Calculated properties

RbAuO (I4/mmm) by HSE06@PBE → calculated electronic band gap 2.9 eV
LiFeAs (P4/nmm), Zn substituting for Li, 25% Zn by PBE → electronic density of states near the Fermi level (within about 0.4 eV) 0.595 states/eV per atom, net spin magnetization integrated over the cell 0.000 μB, largest on-site spin moment 0.000 μB
γ-triphosphorus pentanitride, (100) slab, slab thickness = 6.5 Å by r²SCAN → work function 6.8 eV
hexagonal AuScGe (No. 186), (112̄0) slab, slab thickness = 6.5 Å by rev-vdW-DF2 (remark: doubtful: the cells may differ in a second way, such as a distortion that only some of them made, so their differences needn't come from the stated change) → work function 4.6 eV
delafossite copper indium oxide (No. 166), (101̄0) slab, slab thickness = 6.8 Å by PET-MAD-S 1.6+D3(BJ) (machine-learned potential) → surface energy γ 1.7 J/m2
wurtzite indium antimonide, (101̄0) slab, slab thickness = 8.0 Å by PW91 → ionization energy 4.5 eV; vs lab value: InSb (F-43m): ionisation energy = 4.77 eV (photothreshold)
tetragonal CoRuSi₂ (No. 123), (110) slab, slab thickness = 4.1 Å by optB88-vdW → electronic density of states near the Fermi level (within about 0.2 eV) 0.737 states/eV per atom
epsilon-indium monoselenide by PBE+D3 → atomic volume 30 A^3/atom
double perovskite TiLa₂MgO₆, (010) slab, slab thickness = 8.4 Å by PBE → electron affinity (EA) 2.8 eV
NiFeS₂, two-dimensional crystal by PBE → electronic density of states near the Fermi level (within about 0.4 eV) 0.793 states/eV per atom, DOS spin polarization near E_F 32.63 %, largest on-site spin moment 1.074 μB
trigonal Ge₃Si (No. 156), (112̄0) slab, slab thickness 6.0 Å, H-passivated by PBE → γ (relative to bulk and molecular H₂) 0.286 J/m2
monoclinic MoW₂S₅Se (No. 8) by PET-OMat-S+D3(BJ) (machine-learned potential) → enthalpy of formation -0.9 eV/atom